MoP (P-6m2) by rev-vdW-DF2 → d_min(Mo-Mo) 3.196 Å, nearest Mo–P separation 2.457 Å, d_min(P-P) 3.196 Å
gaseous MoF(OH), name: fluoro(hydroxo)molybdenum by B2GP-PLYP-D3(BJ)//ωB97X-D3(BJ) (remark: not checked against measurements) → vertical IP 8.30 eV, adiabatic IE 7.80 eV
Mg/Ta co-substituted wurtzite AlN with cation-site fractions of 4.17% Mg and 2.08% Ta, stress-free, one quasi-random Al45Mg2TaN48 cell, single domain by PBEsol (remark: not checked against measurements) → elastic constant C11 361 GPa, elastic constant C12 135 GPa, elastic constant C13 109 GPa, elastic constant C33 325 GPa, elastic constant C44 106 GPa
In-Ga-Zn oxide (amorphous, 2:2:1 metal atomic ratio), Zn atom (bonded to 4 O; 2.97 Å from the defect) at interstitial H (charge -1; as H on metal; nearest metals In at 1.9 Å, In at 1.9 Å, Zn at 3.0 Å, Ga at 3.3 Å and In at 3.4 Å) by HSE06 on r²SCAN geometries (remark: such values missed their lab check; a learned potential made the glass; usually not the lowest form at this charge) → zinc-67 quadrupolar coupling C_Q -27.7 MHz
Ga2O3 in the amorphous phase, O atom (bonded to 3 Ga; 2.92 Å from the defect) at an O vacancy (charge 0; the missing O was bonded to 3 Ga; nearest metals Ga at 1.2 Å, Ga at 1.9 Å, Ga at 2.5 Å, Ga at 3.3 Å and Ga at 3.4 Å) by r2SCAN (remark: such values missed their lab check; a learned potential made the glass; includes a lasting rearrangement of the glass) → ¹⁷O NMR quadrupolar coupling parameter C_Q 5.39 MHz, EFG asymmetry parameter η 0.65
InGaZnO4 (amorphous, low density, 4.75 g/cm³), In atom (bonded to 5 O; 3.32 Å from the defect) at interstitial H (charge -1; as H on metal; nearest metals Zn at 1.7 Å, In at 2.2 Å, In at 2.2 Å, Ga at 2.9 Å and In at 3.3 Å) by LAK on r²SCAN geometries (remark: such values missed their lab check, which had only other elements; a learned potential made the glass; usually not the lowest form at this charge; includes a lasting rearrangement of the glass) → ¹¹⁵In quadrupole coupling C_Q (eQV_zz/h) -171 MHz
In-Ga-Zn oxide (amorphous, 1:2:1 metal atomic ratio), O atom (bonded to 1 In and 2 Ga; 1.65 Å from the defect) at interstitial H (charge +1; as a hydroxyl; nearest metals In at 2.5 Å, Ga at 2.5 Å, In at 2.6 Å, Ga at 3.0 Å and Ga at 3.0 Å) by r2SCAN (remark: such values missed their lab check; a learned potential made the glass; includes a lasting rearrangement of the glass) → ¹⁷O NMR quadrupolar coupling parameter C_Q -2.73 MHz, EFG asymmetry parameter η 0.53
monoclinic P21/c ZrO2 with 6.25% Al substitution on the cation sublattice and, on the O sublattice, 1.56% charge-compensating plus 3.12% uncompensated vacancies, stress-free, one quasi-random Zr30Al2O61 cell by r²SCAN+rVV10 → average Born effective charge of Al 3.30 e, average Born effective charge of Zr 5.14 e, average Born effective charge of O -2.63 e
Ti2N (P42/mnm), interstitial Ru by r2SCAN (remark: not checked against measurements; a lower, disordered structure isn't counted) → solution energy of Ru relative to bulk Ru 4.37 eV
rutile TiO2, (110) film strained 50% of the way to the lattice of RhO2, space group Ima2 by r²SCAN+rVV10 (remark: not checked against measurements) → mean Ti–X distance (X = bonded atom) 1.959 Å, min. Ti bond length 1.900 Å, effective number of nearest neighbors around Ti 6, largest Ti displacement magnitude u_max from ideal positions 0.07 Å, largest O displacement magnitude u_max from ideal positions 0.01 Å
Sb atom adsorbed on divacancy-defective free-standing graphene by r²SCAN+rVV10 (remark: this method missed its lab check) → E_sheet + E_free atom − E_sheet+atom at the most stable site 4.22 eV, energy at the top of the pass-through barrier, relative to the atom far from the sheet -3.23 eV, formation energy at the most stable site, referenced to bulk Sb -1.43 eV, energy relative to bulk Sb at the transition state for passing through -0.44 eV, ΔE at the most stable site, relative to an adatom on the defect-free sheet -4.05 eV, energy difference between the penetration transition state and an adatom on the pristine sheet, positive if the transition state is higher -3.06 eV
clean Ru(0001), reaction SiMe3Cl → SiMe3* + Cl* (SiMe3Cl = chlorotrimethylsilane), 1.01 nm² cell, gas at 10 Pa by transition-state theory on r²SCAN+rVV10 (remark: this method missed its lab check on sticking probabilities; with estimated vibrations) → base-10 logarithm of the per-site net rate in s⁻¹ at 150 °C, assuming no competing reactions 3.1, base-10 logarithm of the per-site net rate in s⁻¹ at 250 °C, assuming no competing reactions 2.6, base-10 logarithm of the per-site net rate in s⁻¹ at 350 °C, assuming no competing reactions 2.2, base-10 logarithm of the per-site net rate in s⁻¹ at 450 °C, assuming no competing reactions 1.9
one Li atom on free-standing monolayer 1H-WS2 with a vacancy of one W and three of its S neighbours (cut from the upper face) by r²SCAN+rVV10 (remark: not checked against measurements; leaving the opening costs more) → out-of-plane diffusion barrier across the sheet from the top side, from the landing site 0.29 eV, through-sheet diffusion barrier from below, starting at the landing site 0.34 eV
gaseous BiPh, name: phenylbismuth by ωB97X-D3(BJ) → Bi Hirshfeld charge 0.17 e, Hirshfeld charge on the phenyl ligand -0.16 e, Hirshfeld spin on Bi 1.84, Hirshfeld spin population on the phenyl ligand 0.16
gas-phase reaction [V(NEtMe)4]2 → 2 V(NEtMe)4 by ωB97M-V//PBE0-D3(BJ) (remark: not checked against measurements; spin-contaminated; a ground state's spin is unsure; the dimer is a loose pair) → dissociation enthalpy (T = 298 K) 23.1 kJ/mol, ΔGr at 298 K and 1 bar -44 kJ/mol, ΔGr at 500 K and 1 bar -91 kJ/mol, ΔGr at 700 K and 1 bar -138 kJ/mol
t-HfO2, As_O center by r2SCAN → arsenic Bader net charge at a total defect charge of +7 2.88 e, arsenic Bader net charge at a total defect charge of +5 1.70 e, arsenic Bader net charge at a total defect charge of +1 -0.37 e, arsenic Bader net charge at a total defect charge of -1 -1.37 e